Simulation summary

1. tetragonal KGaGeO4 [I-4, tetragonal], uniaxial strain ε = -2% along [110]: DFT (PBEsol) electron effective mass 0.52 m_e
2. tetragonal Cs2TiClBr5 [I4mm, tetragonal]: HSE06 hybrid DFT calculated band gap 2.73 eV
3. tetragonal Ni3P2 [P-4m2, tetragonal]: DFT (PBEsol) volume 11.9 Å³/atom
4. tetragonal PbSiAs2 [I-42d, tetragonal]: AM05 density of states within about 0.2 eV of the Fermi level 0.039 states/eV per atom